Within PBEsol, AlV3(010) surface (Cmmm) (thickness t = 6.4 Å) is found to have a surface formation energy of 2.17 J/m^2.

The (110) surface of NaCoF3 (Cmcm) (8.5 Å film) was studied in MACE-MPA-0 (machine-learned potential), where its surface formation energy equals 0.60 J/m^2.

Within PBEsol, MnTa4(101) surface (I4/m) (thickness t = 8.6 Å) is found to have a surface formation energy of 3.18 J/m^2.

Within PBEsol, CrIn2O8Te(010) surface (Cmmm) (thickness t = 6.9 Å) is found to have a surface formation energy of 0.47 J/m^2.

Within HSEsol, CdO6TeTi(11-20) surface (P312) (thickness t = 5.2 Å) (remark: doubtful: it includes the strain energy of another functional's geometry) is found to have a surface formation energy of 1.17 J/m^2.

The (001) surface of BiMnO3 (Pnma) (10.8 Å film) was studied in r2SCAN, where its surface formation energy equals 0.77 J/m^2.

Within PBEsol, Au3Cu2In(010) surface (Cmmm) (thickness t = 12.9 Å) is found to have a surface formation energy of 0.93 J/m^2.

Within PBEsol, AlAuHf(10-10) surface (P-62m) (thickness t = 5.8 Å) is found to have a surface formation energy of 2.17 J/m^2.

Within PBEsol, CoGeV(100) surface (Pnma) (thickness t = 14.9 Å) is found to have a surface formation energy of 2.36 J/m^2.

Within SevenNet-l3i5 (machine-learned potential), the (110) surface of V8Ir (I4/mmm) (6.3 Å film) is found to have a surface formation energy of 2.49 J/m^2.

Within r2SCAN, Cu3Au-type Pd3Sn(311) surface (thickness t = 7.2 Å) is found to have a surface formation energy of 1.51 J/m^2.

Within vdW-DF2, Co3Cu3Pt(11-20) surface (R3m) (thickness t = 3.8 Å) (remark: doubtful: it includes the strain energy of another functional's geometry) is found to have a surface formation energy of 1.23 J/m^2.

Cu4InMn(10-10) surface (P63mc) (thickness t = 12.7 Å) was studied in PET-OMat-S (machine-learned potential), where its surface formation energy equals 1.22 J/m^2.

Within PBEsol, the (010) surface of Rb2WF4Cl2 (C2/m) (9.2 Å film) is found to have a surface formation energy of 0.28 J/m^2.

Within r2SCAN, AsGaSZn(11-20) surface (R3m) (thickness t = 9.8 Å) is found to have a surface formation energy of 0.60 J/m^2.

Within r2SCAN+SOC, MoNb2Zr(110) surface (P4/mmm) (thickness t = 4.6 Å) is found to have a surface formation energy of 2.10 J/m^2.